DFT results

Calculations on In3Pd (Pnma) with r²SCAN yield a CIE L* of 89, a CIELAB a* of 0.00, a b* of 0.00 and a C* (CIELAB color) of 0.00.
With r²SCAN, we obtain for Ni8Ge2Si (Immm) a CIE L* of 81, a CIELAB a* of 2, a b* of 11 and a C* (CIELAB color) of 11.
Calculations on InAgAu2 (I-4m2) with r²SCAN yield a CIE L* of 90, a CIELAB a* of 0.00, a b* of 2 and a C* (CIELAB color) of 2.
With r2SCAN+rVV10, we obtain for HI2 (C2/m) a CIE L* of 47, a CIELAB a* of 25, a b* of 1 and a C* (CIELAB color) of 25.
Calculations on Ti3V (Fm-3m) with r²SCAN yield a CIE L* of 71, a CIELAB a* of 0.00, a b* of -8 and a C* (CIELAB color) of 8.
With r²SCAN, we obtain for SnZrHf2N (Cmcm) a CIE L* of 74, a CIELAB a* of 1, a b* of 7 and a C* (CIELAB color) of 7.
Calculations on YPd2P2 (I4/mmm) with r²SCAN yield a CIE L* of 73, a CIELAB a* of 0.00, a b* of 1 and a C* (CIELAB color) of 1.
Calculations on InAgZrSc (F-43m) with r²SCAN yield a CIE L* of 74, a CIELAB a* of -2, a b* of 4 and a C* (CIELAB color) of 5.
Calculations on NiHfP2 (P4/nmm) with r²SCAN yield a CIE L* of 78, a CIELAB a* of 1, a b* of 1 and a C* (CIELAB color) of 2.
With r²SCAN, we obtain for Co5TaTi4 (P4/mmm) a CIE L* of 75, a CIELAB a* of 1, a b* of -4 and a C* (CIELAB color) of 4.
With r²SCAN, we obtain for Pd8Zn3As2 (Cmmm) a CIE L* of 79, a CIELAB a* of 2, a b* of 3 and a C* (CIELAB color) of 4.
With r²SCAN, we obtain for Nb9Mo7 (Pm-3m) a CIE L* of 80, a CIELAB a* of 1, a b* of -2 and a C* (CIELAB color) of 2.
With r²SCAN, we obtain for TaMn2 (Fd-3m) a CIE L* of 81, a CIELAB a* of 0.00, a b* of 0.00 and a C* (CIELAB color) of 0.00.
Calculations on Mn4CaP12 (Im-3) with r²SCAN yield a CIE L* of 73, a CIELAB a* of -1, a b* of -2 and a C* (CIELAB color) of 3.
With r²SCAN, we obtain for In3Li13 (Fd-3m) a CIE L* of 86, a CIELAB a* of 7, a b* of 16 and a C* (CIELAB color) of 18.
With r²SCAN, we obtain for Cr2ScB6 (P6/mmm) a CIE L* of 76, a CIELAB a* of -2, a b* of 3 and a C* (CIELAB color) of 3.
With r²SCAN, we obtain for TiCuAg (P4/nmm) a CIE L* of 86, a CIELAB a* of -4, a b* of 10 and a C* (CIELAB color) of 10.
Calculations on BaAgAu3 (Cmcm) with r²SCAN yield a CIE L* of 78, a CIELAB a* of 1, a b* of 3 and a C* (CIELAB color) of 3.
Calculations on Ni2La3Si3 (Cmcm) with r²SCAN yield a CIE L* of 75, a CIELAB a* of -2, a b* of 0.00 and a C* (CIELAB color) of 2.
Calculations on Pt2As (C2/m) with r²SCAN yield a CIE L* of 80, a CIELAB a* of 2, a b* of 2 and a C* (CIELAB color) of 3.
With r²SCAN, we obtain for Al3CoSc2 (P6_3/mmc) a CIE L* of 80, a CIELAB a* of 0.00, a b* of 4 and a C* (CIELAB color) of 4.
Calculations on SnGaSe2 (I4/mcm) with r2SCAN+rVV10 yield a CIE L* of 63, a CIELAB a* of -1, a b* of 2 and a C* (CIELAB color) of 2.
With r²SCAN, we obtain for Sr2Ca6P (Fm-3m) a CIE L* of 74, a CIELAB a* of -3, a b* of 17 and a C* (CIELAB color) of 17.
With r²SCAN, we obtain for RhFe2 (P4/mmm) a CIE L* of 80, a CIELAB a* of -2, a b* of -2 and a C* (CIELAB color) of 3.